trigonal AlInPSb [P3m1, no. 156], -0.8% isotropic strain within the (10-10) plane by PBE → density of states within about 0.2 eV of the Fermi level 0.074 states/eV per atom, energy relative to the unstrained cell 1.114 meV/atom, mean in-plane stress, positive in tension -0.811 GPa
tetragonal NbO6Pb2Zr [P4/mmm, no. 123], +2% isotropic strain within the (001) plane by AM05 → density of states within about 0.2 eV of the Fermi level 0.462 states/eV per atom
cubic CoPd [Pm-3m, no. 221] by r²SCAN+rVV10 → density of states within about 0.2 eV of the Fermi level 0.750 states/eV per atom, spin polarisation near the Fermi level -77.43 %, largest spin moment on one atom 2.190 μB [lab value: CoPd (phase not stated): ordered moment 1.97 μB (for Co, neutron diffraction)]
trigonal AgCoSn2 [P-3m1, no. 164] by r2SCAN → density of states within about 0.2 eV of the Fermi level 0.590 states/eV per atom, mean Fermi velocity 5.833 10⁵ m/s
hexagonal NZr [P63/mmc, no. 194] by AM05 → density of states within about 0.2 eV of the Fermi level 0.375 states/eV per atom
cubic O2Sb [Fm-3m, no. 225] by PBE+D3 → density of states within about 0.2 eV of the Fermi level 0.507 states/eV per atom, mean Fermi velocity 3.600 10⁵ m/s, energy relative to the C2/c structure 382.4 meV/atom
orthorhombic MoNbO5 [Amm2, no. 38], at p = 6 GPa by PBE → density of states within about 0.2 eV of the Fermi level 0.259 states/eV per atom, spin polarisation near the Fermi level 13.72 %, largest spin moment on one atom 0.300 μB
hexagonal AuGaSc [P63mc, no. 186], -0.8% isotropic strain within the (0001) plane by PBE → density of states within about 0.2 eV of the Fermi level 0.680 states/eV per atom, energy relative to the unstrained cell 1.682 meV/atom, mean in-plane stress, positive in tension -1.812 GPa
monoclinic Nb3Zr [P2/m, no. 10] by PBEsol → density of states within about 0.2 eV of the Fermi level 1.522 states/eV per atom, mean Fermi velocity 3.518 10⁵ m/s
tetragonal GaIn2Lu [P4/mmm, no. 123] by PW91 → density of states within about 0.2 eV of the Fermi level 0.397 states/eV per atom, mean Fermi velocity 7.636 10⁵ m/s, shear modulus (Hill average) 24.76 GPa, Young's modulus (Hill average) 65.16 GPa, elastic constant C11 93.78 GPa, elastic constant C12 36.40 GPa
ZrTi2N3 [I4/mmm], -1.5% uniaxial strain along [100] by MS2 → density of states within about 0.2 eV of the Fermi level 0.364 states/eV per atom
orthorhombic LaPt3Zn2 [Cmmm, no. 65], ε_[010] = +0.8%, uniaxial by PBEsol (remark: doubtful: the k-mesh, or the interpolation on it, may be too coarse) → density of states within about 0.2 eV of the Fermi level 0.527 states/eV per atom